Computed values

When the recoil ejection of F from the surface of slab of Si₀.₅Ge₀.₅(100)-(2×1) with each dimer atom capped by a single H and HF subsequently added at an areal density of 2.4 nm⁻² (PKA: outermost F with 1 F–Si bond to the surface, direction: outward normal, cell: 1.22 nm², temperature: 0 K) is calculated with r2SCAN (remark: on a coarse k-mesh that may miss the band edges), the calculated electronic band gap of the surface slab before the recoil impulse is 1.86 eV. When the recoil ejection of SiH from the surface of initially bare Si(111), with adatoms and rest atoms (2×2), then modified (added H: 2.6 per nm²) (SiH recoiling as a unit along the outward normal, bound to the surface by 3 Si–Si bonds, its Si initially 2.86 Å below the uppermost atom, 1.54 nm² supercell at 0 K) is calculated with r2SCAN (remark: on a coarse k-mesh that may miss the band edges), the calculated electronic band gap of the surface slab before the recoil impulse is 0.46 eV. We ran r2SCAN on the recoil ejection of HfS from the surface of reconstruction of clean monoclinic HfO₂(001) in which S was then put in place of O at 8.5 per nm² (HfS with its bridging ligands kicked collectively along the outward normal, 2 Hf–O + 3 Hf–S + 1 S–Hf bonds to the surface, Hf depth 1.38 Å below the top atom, cell area 1.06 nm², 0 K) (remark: on a coarse k-mesh that may miss the band edges) and found that its calculated electronic band gap of the surface slab before the recoil impulse is 2.51 eV. We ran r2SCAN on the recoil ejection of GaCl from the surface of initially clean GaAs(110) with 5.9 Cl atoms added per nm² (GaCl kicked collectively along the outward normal, 2 Ga–As + 1 Ga–Cl bonds to the surface, Ga depth 1.95 Å below the top atom, cell area 1.35 nm², 0 K) (remark: on a coarse k-mesh that may miss the band edges) and found that its calculated electronic band gap of the surface slab before the recoil impulse is 1.78 eV. We ran r2SCAN on the recoil ejection of ZnF from the surface of initially bare amorphous InGaZnO4, then modified (O replaced by 2 F: 3.4 per nm²) (kick along the outward normal to the group ZnF as a whole with ligands that it shared with its neighbours, which has 2 Zn-O, 2 Zn-F and 1 F-Ga bonds to the surface and whose Zn lies 1.20 Å below the highest atom, 1.16 nm² cell at 0 K) (remark: a learned potential made the glass; on a coarse k-mesh that may miss the band edges) and found that its calculated electronic band gap of the surface slab before the recoil impulse is 1.89 eV.